{"formula": "PbCdI4", "sg": "P4/mmm", "xc": "optB88-vdW", "computed bandgap [eV]": 0.00}
{"formula": "HfZrTi2O8", "sg": "Pmm2", "xc": "GW (G0W0 from PBEsol)", "computed bandgap [eV]": 3.81}
{"formula": "Al2PAs", "sg": "R3m", "case": "-0.75% (0001) biaxial strain", "xc": "HSE06@PBE", "computed bandgap [eV]": 2.03}
{"formula": "YHg", "sg": "Pm-3m", "case": "-1% (001) biaxial strain", "xc": "DFT (PBEsol)", "computed bandgap [eV]": 0.00}